DFT results

| Formula | Space group | Theory | Result |
|---|---|---|---|
| Sr2La6LiMg3 | I4mm | PET-OMat-S (machine-learned potential) | Hill-averaged shear modulus G_H 13.43 GPa; Hill-averaged Young's modulus 33.72 GPa; maximum zone-centre phonon frequency ω_max of the modelled cell 257.4 1/cm; E_mix (ref. SrLa3Mg2 and SrLa3Li2, both P4/mmm) -0.691 meV/atom; polycrystalline Poisson's ratio ν (Hill average) 0.255; longitudinal sound speed in the polycrystalline material 3.116 km/s |
| Ru2WV3 | No. 65 | PET-OMat-S (machine-learned potential) | Hill-averaged shear modulus G_H 106.4 GPa; Hill-averaged Young's modulus 277.4 GPa; polycrystalline Poisson's ratio ν (Hill average) 0.304; longitudinal sound speed in the polycrystalline material 5.940 km/s; transverse sound velocity v_t of the polycrystalline aggregate 3.153 km/s; θ_D from the mean sound velocity 435.9 K |
| Ni2Ir | No. 139 | MACE-MPA-0 (machine-learned potential) | Hill-averaged shear modulus G_H 105.4 GPa; Hill-averaged Young's modulus 277.4 GPa; elastic constant C11 401.9 GPa; elastic constant C12 150.4 GPa; elastic constant C13 211.2 GPa; elastic constant C33 313.1 GPa |
| BiIn2LiS2 | No. 119 | PET-OMAD-S (machine-learned potential) | Hill-averaged shear modulus G_H 12.09 GPa; Hill-averaged Young's modulus 32.54 GPa; polycrystalline Poisson's ratio ν (Hill average) 0.346; longitudinal sound speed in the polycrystalline material 3.125 km/s; transverse sound velocity v_t of the polycrystalline aggregate 1.516 km/s; θ_D from the mean sound velocity 169.4 K |
| ordered Ta2.5Nb0.5Te4 | No. 6 | PET-OMat-S (machine-learned potential) | Hill-averaged shear modulus G_H 32.58 GPa; Hill-averaged Young's modulus 82.91 GPa; maximum zone-centre phonon frequency ω_max of the modelled cell 229.7 1/cm; E_mix (ref. Nb3Te4 and Ta3Te4, both P63/m) 0.183 meV/atom; polycrystalline Poisson's ratio ν (Hill average) 0.272; longitudinal sound speed in the polycrystalline material 3.390 km/s |
| ordered Ba0.5Sr0.25Ca0.25S | No. 10 | DFT (PBEsol) | Hill-averaged shear modulus G_H 30.04 GPa; Hill-averaged Young's modulus 75.29 GPa; polycrystalline Poisson's ratio ν (Hill average) 0.253 |
| ordered CdS0.75Te0.25 | No. 8 | Stillinger-Weber (force field) | Hill-averaged shear modulus G_H 33.55 GPa; Hill-averaged Young's modulus 83.89 GPa; maximum zone-centre phonon frequency ω_max of the modelled cell 367.4 1/cm; polycrystalline Poisson's ratio ν (Hill average) 0.250; longitudinal sound speed in the polycrystalline material 4.405 km/s; transverse sound velocity v_t of the polycrystalline aggregate 2.542 km/s |
| MoW3V3 | No. 2 | MACE-MPA-0 (machine-learned potential) | Hill-averaged shear modulus G_H 94.30 GPa; Hill-averaged Young's modulus 254.8 GPa; polycrystalline Poisson's ratio ν (Hill average) 0.351; longitudinal sound speed in the polycrystalline material 5.711 km/s; transverse sound velocity v_t of the polycrystalline aggregate 2.735 km/s; θ_D from the mean sound velocity 370.8 K |
| Zn2HfMg | No. 225 | PET-OMat-S (machine-learned potential) | Hill-averaged shear modulus G_H 40.88 GPa; Hill-averaged Young's modulus 105.2 GPa; elastic constant C11 113.4 GPa; elastic constant C12 67.02 GPa; elastic constant C44 59.75 GPa; polycrystalline Poisson's ratio ν (Hill average) 0.287 |
| Au4AgSn | C2/m | SevenNet-0 (machine-learned potential) | Hill-averaged shear modulus G_H 6.06 GPa; Hill-averaged Young's modulus 17.79 GPa; polycrystalline Poisson's ratio ν (Hill average) 0.469; longitudinal sound speed in the polycrystalline material 2.646 km/s; transverse sound velocity v_t of the polycrystalline aggregate 0.642 km/s; θ_D from the mean sound velocity 81.66 K |
| In5Zn2Zr3Hf | No. 6 | PET-OMat-S (machine-learned potential) | Hill-averaged shear modulus G_H 48.61 GPa; Hill-averaged Young's modulus 123.0 GPa; maximum zone-centre phonon frequency ω_max of the modelled cell 209.0 1/cm; E_mix (ref. Zr4Zn2In5 and Hf4Zn2In5, both P2/m) -1.128 meV/atom; polycrystalline Poisson's ratio ν (Hill average) 0.265; longitudinal sound speed in the polycrystalline material 4.292 km/s |
| Cr2W2CN3 | No. 187 | PET-OMat-S (machine-learned potential) | Hill-averaged shear modulus G_H 189.9 GPa; Hill-averaged Young's modulus 479.2 GPa; elastic constant C11 600.2 GPa; elastic constant C12 174.8 GPa; elastic constant C13 183.5 GPa; elastic constant C33 748.9 GPa |
| Pb7Se6Te | C2/m | PET-OMAD-S (machine-learned potential) | Hill-averaged shear modulus G_H 21.18 GPa; Hill-averaged Young's modulus 55.14 GPa; polycrystalline Poisson's ratio ν (Hill average) 0.302; longitudinal sound speed in the polycrystalline material 2.991 km/s; transverse sound velocity v_t of the polycrystalline aggregate 1.593 km/s; θ_D from the mean sound velocity 172.2 K |
| cubic inverse perovskite Ca3GeO | - | r2SCAN meta-GGA | Hill-averaged shear modulus G_H 55.33 GPa; Hill-averaged Young's modulus 129.1 GPa; elastic constant C11 141.2 GPa; elastic constant C12 26.07 GPa; elastic constant C44 53.88 GPa; polycrystalline Poisson's ratio ν (Hill average) 0.166 |
| Sn4CuCo2 | No. 166 | MACE-MPA-0 (machine-learned potential) | Hill-averaged shear modulus G_H 38.07 GPa; Hill-averaged Young's modulus 100.1 GPa; elastic constant C11 137.6 GPa; elastic constant C12 65.57 GPa; elastic constant C13 63.64 GPa; elastic constant C33 151.3 GPa |
| AlMgCo2 | No. 139 | SevenNet-l3i5 (machine-learned potential) | Hill-averaged shear modulus G_H 65.72 GPa; Hill-averaged Young's modulus 171.8 GPa; polycrystalline Poisson's ratio ν (Hill average) 0.307; longitudinal sound speed in the polycrystalline material 6.426 km/s; transverse sound velocity v_t of the polycrystalline aggregate 3.391 km/s; θ_D from the mean sound velocity 489.1 K |